Calculated properties

Crystal	System	Method	Remark	Result
Ga dangling bond (backed by three As) with added H near the interface of Al2O3 on In0.5Ga0.5As(110)	0.8 Å into the In0.5Ga0.5As from interface 2, the lower (110) face of In0.5Ga0.5As against Al2O3	hybrid DFT (HSE06)	one site in one model	net spin moment (charge state 0) 0.00 μB
solid phase of Zr(BH4)4	molecular crystal, space group P-43m, 1 formula unit per primitive cell	rev-vdW-DF2	the crystal has an imaginary mode	mean Zr-B bond length 2.311 Å; shortest intermolecular H-H contact 2.48 Å; shortest intermolecular B-H contact 3.29 Å; shortest intermolecular B-B contact 4.11 Å